Calculated properties

| Compound | System | Theory | Remark | Minimum Cl–Al bond distance to the substrate [Å] | Maximum bond length r_max(Cl–Al_surf) [Å] | Height z (z = 0 at the top heavy atom of the adsorbate-free surface) [Å] |
|---|---|---|---|---|---|---|
| bare Al(111) surface | Cl atom (bonded to 2 Al of the surface; one of 2 alike) of the adsorbed product of the step WCl4* → WCl3* + Cl* (earlier: WCl5 dissociates at its bond to Cl), adsorbed at an areal density of 0.91/nm² | r2SCAN+rVV10 | the product may have lower forms | 2.28 | 2.49 | 2.8 |